Simulation summary

With LAK, we obtain for tungsten at the zirconium position (W_{Zr}) in ordered Zr0.25Ti0.75Si [No. 6] (1 in 4) a density of states within about 0.4 eV of the Fermi level of 0.351 states/eV per atom.

With DFT (PBE), we obtain for the (11-20) surface of GeC [R-3m] (9.8 Å film) a mean distance to the nearest neighbour of 1.738 Å, a distance between the film's outermost nuclei of 8.546 Å and a shortest distance between two atoms of 1.327 Å.

Calculations on a neutral Si vacancy in SiGe3 [P-4m2] (32-atom cell) with r2SCAN meta-GGA (remark: doubtful: the moment doesn't fit the electron count, so bands are partly filled on this k-mesh) yield a net spin moment of the cell of 0.665 μB and a largest spin moment on one atom of 0.038 μB.

With DFT (PBE), we obtain for a neutral Mg vacancy in MgTe [P6422] (24-atom cell, Mg-rich) (remark: doubtful) a formation energy of 3.23 eV.